DFT results

compound	symmetry	case	method	remark	result
monoclinic HfO2	P21/c	C on O's site next to La on Hf's site, on the O site with 3 Hf neighbours at a mean 2.08 Å, net spin 1 μB at charge +2 and 2 μB at charge +1, in a metastable form at charge +2	HSE06	it has rearranged away from the named sites; one charge is never the lowest (negative U); such values missed their lab check	emission width at 0 K (electron capture at charge +2) 0.59 eV
aluminum nitride	-	Al$_{\mathrm{N}}$ defect, net spin 3 μB at charge +1 and 2 μB at charge 0	HISS	such values missed their lab check	emission width at 0 K (hole capture at charge 0) 0.50 eV
gallium nitride	-	Al$_{\mathrm{Ga}}$–v$_{\mathrm{N}}$, net spin 0 μB at charge +3 and 1 μB at charge +2	DD-r2SCAN	one charge is never the lowest (negative U); the pair isn't bound at some charges; such values missed their lab check	emission width at 0 K (electron capture at charge +3) 0.42 eV
4H-silicon carbide	-	v$_{\mathrm{Si}}$–O$_{\mathrm{i}}$, on the hexagonal site of Si, net spin 0 μB at charge 0 and 1 μB at charge -1	r²SCAN	the same atoms are lower as another defect; the spin is unsure; may be a broken-symmetry spin state; such values missed their lab check	emission width at 0 K (electron capture at charge 0) 0.28 eV; emission width at 0 K (hole capture at charge -1) 0.39 eV